DFT results

Cu2InAlO4 in P2/m, no. 10, at 1.5 GPa / DFT (PBEsol) / lattice constant a: 5.388 Å / lattice constant b: 3.046 Å / lattice constant c: 5.960 Å / density: 5.939 g/cm³ / mean distance to the nearest neighbour: 1.879 Å / shortest distance from O to its first shell of neighbours: 1.826 Å